| compound | space group | theory | N(EF) [per eV per atom] |
|---|---|---|---|
| La4CoAg3 | P4/mmm, tetragonal | DFT-r2SCAN | 0.86 |
| Fe3GeC | Cmcm, orthorhombic | DFT-r2SCAN | 0.36 |
| Ba2AgZn3 | Fmmm, orthorhombic | DFT-r2SCAN | 0.62 |
| CsCl-type PuRu | Pm-3m, cubic | DFT-r2SCAN | 1.53 |
| VNiPt4 | Cmmm | DFT-r2SCAN | 0.90 |
| GdVOSe2 | C2/m, monoclinic | DFT-r2SCAN | 0.046 |
| CaAlSi | I41md | DFT-r2SCAN | 0.35 |
| La2IrZn2 | C2/m, monoclinic | DFT-r2SCAN | 0.66 |
| Ca3LaPt2 | Pmc21 | DFT-r2SCAN | 0.70 |
| Sr2CaRuO6 | P21/c, monoclinic | DFT-r2SCAN | 0.47 |
| Au7InGe2 | I4/mmm, tetragonal | DFT-r2SCAN | 0.35 |
| MgAu6Sb | P4/mmm, tetragonal | DFT-r2SCAN | 0.34 |